Simulation summary

With rev-vdW-DF2, we obtain for IrH(PF3)4 adsorbed on the Ir(111) surface precovered with 1.9 × 10^14 PF3/cm² (1.61 nm² cell) (remark: an adsorbed state may be short-lived; only a state on top of the layer, and a chemisorbed one may have been missed) a r_max(Ir–P), adsorbate-internal bonds of 2.25 Å, a r_max(F–P), adsorbate-internal bonds of 1.58 Å and a d(Ir–H) in the adsorbate of 1.65 Å.